{"compound": "F in place of one Si atom 5.4 Å below the Si-terminated C49-TiSi2(021) surface", "system": "axes a < c < b", "method": "rev-vdW-DF2", "remark": "the real surface would probably be partly covered by its own adatoms", "height of F above the clean surface's top atoms [Å]": -5.01, "displacement of F from the lattice site [Å]": 0.60, "distance from F to the nearest Ti [Å]": 2.11, "distance from F to the nearest Si [Å]": 2.48, "Bader charge of F [e]": -0.82, "largest displacement of a host atom [Å]": 0.30}
{"compound": "F substituting for one Si atom at a depth of 3.0 Å in Co/Si-terminated CoSi(100)", "system": "F relaxes off the site", "method": "rev-vdW-DF2", "height of F above the clean surface's top atoms [Å]": -2.36, "displacement of F from the lattice site [Å]": 0.85, "distance from F to the nearest Co [Å]": 1.95, "Bader charge of F [e]": -0.71, "largest displacement of a host atom [Å]": 0.66}
{"compound": "subsurface F interstitial in NiAl(110) (Al/Ni termination)", "system": "1.4 F atoms/nm², most stable site 2.15 to 4.3 Å deep", "method": "rev-vdW-DF2", "height of F above the clean surface's top atoms [Å]": -2.59, "distance from F to the nearest Al [Å]": 1.83, "distance from F to the nearest Ni [Å]": 2.07, "Bader charge of F [e]": -0.99}
{"compound": "Al/Ir-terminated IrAl(110) with F at the transition state for inward diffusion", "system": "2.0 F atoms/nm², between its most stable site up to 2.15 Å deep and that 2.15 to 4.3 Å deep", "method": "rev-vdW-DF2", "height of F above the clean surface's top atoms [Å]": -2.37, "distance from F to the nearest Al [Å]": 1.82, "distance from F to the nearest Ir [Å]": 2.02, "Bader charge of F [e]": -0.89}